Task: estimate the rev-vdW-DF2//r²SCAN+rVV10 result for the reaction [C3H5O]* + MoCl5 → Cl* + [C3H5O]MoCl4* at a full inhibitor layer of acetone (bound by acetone → C3H5O* + ½ H2; 4.6 per nm²) on Mo(110) (clean surface) (1.54 nm² supercell) (remark: not checked against measurements).
Answer: energy of the adsorbed products relative to the separated reactants -1.39 eV